Computed values

Task: estimate the r2SCAN result for an O atom (bonded to 3 In and 1 Zn; to 3 In and 2 Zn without the defect; 3.16 Å from the defect) at an O vacancy (charge 0; the missing O was bonded to 2 In and 2 Zn; nearest metals In at 1.4 Å, Zn at 2.0 Å, Zn at 2.0 Å, Zn at 3.3 Å and Ga at 3.3 Å) in amorphous InGaZnO4 generated with a cooling rate of 270 K/ps (remark: not checked against measurements; a learned potential made the glass; the structure isn't a minimum in HSE06; includes a lasting rearrangement of the glass; with the core hole its sign may differ).
Answer: O 1s binding energy shift without final-state effects, relative to the O average in the defect-free film -0.29 eV and ΔE_B(O 1s, initial state) with respect to the same site in the defect-free cell -0.02 eV